Computed values

orthorhombic La₄P₃S (space group Cmmm) / r²SCAN+rVV10 / density of states at the Fermi level: 0.24 per eV per atom
Cs6ZnFeO5 (space group Cm) / r²SCAN+U+rVV10 / ⟨q_Bader⟩(Cs): 0.78 e / ⟨q_Bader⟩(Zn): 1.07 e / ⟨q_Bader⟩(Fe): 1.14 e / ⟨q_Bader⟩(O): -1.37 e
tetragonal RhIn₄ (space group P4/mmm) / r2SCAN / mean atomic volume: 24 Å³ per atom
NiPt2Cu5 (space group Pbam) / r2SCAN / PDOS(EF) of nickel 3d orbitals per eV per atom of Ni: 1.19 / PDOS(EF) of platinum 5d orbitals per eV per atom of Pt: 0.30 / PDOS(EF) of copper 3d orbitals per eV per atom of Cu: 0.18
monoclinic Y₃NiPt₈ (space group Cm) / r2SCAN / magnetic moment: 0.0 μ_B/atom
orthorhombic Y₃AmV₄O₁₆ (space group C222) / r2SCAN / n-type DOS effective mass: 13 m₀ / electron effective density of states (Nc) at 300 K: 1.2e+21 cm⁻³ / CB1–CB2 separation within the CBM spin channel: 0.50 eV / spin splitting between the conduction band edges: 0.59 eV / effective mass of holes: 47 m₀ / m*_DOS,h: 14 m₀
monoclinic ZnInGeAs₃ (space group Cm) / HSE06 + spin-orbit coupling / electron effective mass: 0.04 m₀
rhombohedral BaCaPI (space group R3m) / r²SCAN+rVV10 / electron effective mass: 0.49 m₀
Fe2ZrGa (space group Pmma) / r2SCAN / E_form: -0.3 eV per atom
Hf2Co2Sn (space group P4/mbm) / r2SCAN / bulk resistivity times mean free path along the axis where the product is largest: 66.6 ×10⁻¹⁶ Ω m²
orthorhombic Ca₂RuPtSn₄ (space group Amm2), 119Sn Mössbauer spectroscopy / r2SCAN / mean isomer shift δ with respect to CaSnO₃ or SnO₂: 1.85 mm/s
triclinic RbSe₃S (space group P1̄) / r²SCAN + spin-orbit coupling / valence-band spin splitting: 0.00 meV / valence-band spin-splitting constant: 0.00 eV Å / conduction band spin-splitting energy: 0.00 meV / spin-splitting coefficient αCB: 0.00 eV Å